Computed values

Compound; System; Method; Remark; Minimum log10 ratio of the uptake rate on W(110) to that on SiO2 at 250 °C; Upper end of the range of log10(rate on W(110) / rate on SiO2) for uptake at 250 °C
bare W(110) versus amorphous SiO2 with 4.1 OH per nm²; "initial uptake of tricarbonyl(trimethylenemethane)ruthenium after the inhibitor (dimethylamino)trimethylsilane (100 Pa; a layer with a one-molecule gap in each cell wherever it stays), precursor at 10 Pa"; transition-state theory on r²SCAN+rVV10 (no better than guessing on published processes); "this method missed its lab check on sticking probabilities; first steps on ideal surfaces, not a film's selectivity; one patch of a glass that a learned potential made; the limits are for a further step that takes 1 s or no time; the reference surface relaxed to a lower form; the slab has a lower form; this approach missed its lab check on selectivity; uptake on SiO2 is rough; uptake on W(110) may be too high"; 15.7; 17.4